Computed values

crystal & space group & method & remark & heat of formation [eV atom⁻¹] \\
\hline
CaBe2P2 & P-3m1 & PET-OMAD-S (machine-learned potential) & - & -0.8 \\
In6Al2P5As3 & Cm & HSE06 hybrid DFT & - & -0.4 \\
InLuZn & P-62m & AM05 & doubtful: it includes the strain energy of another functional's geometry & -0.4 \\
SnScAgO4 & I-4 & r²SCAN+D3(BJ) & - & -1.9 \\
Mo2W2Ge3Si5 & P4mm & DFT (PBEsol) & - & -0.4 \\
CuAuLa2Ge2 & P-6m2 & HSE06 hybrid DFT & - & -0.9 \\
ZnNiPtTi & I-4m2 & MACE-MPA-0 (machine-learned potential) & - & -0.6 \\
GaInTe3 & Cmc2_1 & PET-OMat-S+D3(BJ) (machine-learned potential) & - & -0.2 \\
AlPtO2 & R-3m & rVV10 & - & -2.2 \\
GaIn4As5 & Cm & PET-MAD-S 1.6 (machine-learned potential) & - & -0.4 \\
AlAgPtPd & I4/mmm & SevenNet-0 (machine-learned potential) & - & -0.7 \\
SnPbAuBr7 & P1 & r²SCAN-L & - & -0.8 \\
Al3GaN2Sb2 & P3m1 & optB88-vdW & - & -0.4 \\
NbWC2 & Pmm2 & r²SCAN+rVV10 & - & -0.2 \\
RbIrS2 & R3m & r²SCAN+D3(BJ)-ATM & doubtful: it includes the strain energy of another functional's geometry & -0.9 \\
Cd2GeSiSb4 & I-4 & WC & - & 0.1 \\